Calculated properties

With DFT (r2SCAN), we obtain for ZrNb3CrN5 in Imm2 a N(E) within ~0.2 eV of E_F of 0.411 states/eV per atom, a spin polarization ratio near the Fermi energy of 2.09 % and a largest atomic spin magnetic moment of 2.457 μB.
With DFT (r2SCAN), we obtain for AgIn8 in I4/mmm, tetragonal a N(E) within ~0.2 eV of E_F of 0.422 states/eV per atom.